Calculations on rhombohedral SrRhCl6 [R-3m] with SevenNet-0 (machine-learned potential) yield an enthalpy of formation of -1.31 eV/atom.

Calculations on monoclinic Ce2RhGe [P21/m] with DFT-PBEsol yield an enthalpy of formation of -0.67 eV/atom.

Calculations on monoclinic Cs2KHSe2O8 [C2/m] with r²SCAN+D3(BJ)-ATM yield an enthalpy of formation of -1.41 eV/atom.

With DFT-HSE06, we obtain for Ti5Nb4Al [P4/mmm] (remark: doubtful: it relaxed to a cell whose proportions differ from the given one's by over 8%) an enthalpy of formation of 0.00 eV/atom.

With DFT-PBEsol, we obtain for Ba2TlP2 [Cmc21] an enthalpy of formation of -0.76 eV/atom.

Calculations on monoclinic ScAgSe2 [C2/m] with rSCAN (remark: doubtful: it includes the strain energy of another functional's geometry) yield an enthalpy of formation of -1.26 eV/atom.

With LAK, we obtain for tetragonal MgHfN2 [I41/amd] (remark: doubtful: it includes the strain energy of another functional's geometry) an enthalpy of formation of -1.67 eV/atom.

With DFT-HSE06, we obtain for LiTlTiF6 [P312] an enthalpy of formation of -3.16 eV/atom.

Calculations on triclinic Cu2ZnSiS3Te [P1] with DFT-r2SCAN (remark: doubtful: it includes the strain energy of another functional's geometry) yield an enthalpy of formation of -0.52 eV/atom.

With DFT (LDA), we obtain for Nb2Mo2SeTe7 [P3m1] (remark: doubtful: it includes the strain energy of another functional's geometry) an enthalpy of formation of -0.40 eV/atom.

With PET-MAD-S 1.6 (machine-learned potential), we obtain for YAlC [Cmcm] an enthalpy of formation of -0.56 eV/atom.

With SCAN+rVV10, we obtain for rhombohedral PbOsF6 [R-3m] (remark: doubtful: it includes the strain energy of another functional's geometry) an enthalpy of formation of -2.04 eV/atom.

With SevenNet-0 (machine-learned potential), we obtain for rhombohedral Co2NiCu2 [R-3m] an enthalpy of formation of 0.06 eV/atom.

Calculations on Nb3Mo5 [Imm2] with DFT-HSE06 yield an enthalpy of formation of -0.12 eV/atom.

Calculations on tetragonal Y3AgO [P4/mbm] with DFT-HSE06 (remark: doubtful: it includes the strain energy of another functional's geometry) yield an enthalpy of formation of -1.30 eV/atom.

With DFT-PBEsol, we obtain for trigonal Ca3In3Si2TaO14 [P321] an enthalpy of formation of -2.59 eV/atom.

Calculations on ScHfNi4Al2 [P-6m2] with DFT-PBEsol yield an enthalpy of formation of -0.63 eV/atom.

Calculations on tetragonal Hf2MoIn [P4/mmm] with revTPSS yield an enthalpy of formation of -0.26 eV/atom.

With r²SCAN+rVV10, we obtain for rhombohedral MgCdCl2 [R-3m] an enthalpy of formation of -1.45 eV/atom.

Calculations on tetragonal TiNiCo2 [P4/mmm] with SOGGA11 (remark: doubtful: it includes the strain energy of another functional's geometry) yield an enthalpy of formation of -0.24 eV/atom.

Calculations on Cs2RbFeF6 [I4/m] with DFT-PBEsol yield an enthalpy of formation of -2.63 eV/atom.

Calculations on In3BNAs3 [R3m] with MACE-MPA-0 (machine-learned potential) yield an enthalpy of formation of 0.52 eV/atom.

With DFT-r2SCAN, we obtain for SrIn2O4 [C2/m] (remark: doubtful: it includes the strain energy of another functional's geometry) an enthalpy of formation of -2.08 eV/atom.

With DFT-r2SCAN, we obtain for tetragonal Ti8Mn3Ag [P4/mmm] an enthalpy of formation of -0.05 eV/atom.

Calculations on cubic NbCo2Ag [Fm-3m] with TM yield an enthalpy of formation of 0.15 eV/atom.

With vdW-DF2, we obtain for IrAsTe [Pmn21] an enthalpy of formation of -0.28 eV/atom.

With PET-OMAD-S (machine-learned potential), we obtain for Mg2Zr4CN [P-3m1] an enthalpy of formation of -0.77 eV/atom.

Calculations on cubic Cu3As (copper(I) arsenide) [Pm-3n] with DFT-HSE06 (remark: doubtful: it includes the strain energy of another functional's geometry) yield an enthalpy of formation of 0.01 eV/atom. When Cu3As (phase not stated) is measured, the formation enthalpy is -11.715 kJ/mol, or -0.030354 eV/atom (298.15 K).

With DFT-PBEsol, we obtain for SnV2O6 [C2/c] an enthalpy of formation of -2.08 eV/atom.

Calculations on monoclinic HfTa2Te6 [C2/m] with r²SCAN+D3(BJ) yield an enthalpy of formation of -0.57 eV/atom.

With r²SCAN+rVV10, we obtain for monoclinic NbWMoTe6 [Cm] an enthalpy of formation of -0.30 eV/atom.

With RPA@r²SCAN, we obtain for trigonal Ta2Nb2CN [P3m1] an enthalpy of formation of -0.77 eV/atom.